Compound & Functional & Ti-C distance in the transition state (breaking bond) [Å] & Magnitude of the transition state's imaginary frequency (rigid slab) [cm-1] & Net Bader charge on the adsorbate in the transition state [e] & Zero-point correction to the forward barrier [eV] \\
\hline
the reaction Ti(CH3CH(CH2)CH3)Cl3* → TiCl3* + CH3CH(CH2)CH3* on Al-terminated Al3Ti(110) & rev-vdW-DF2 & 3.77 & 66 & -1.90 & -0.06 \\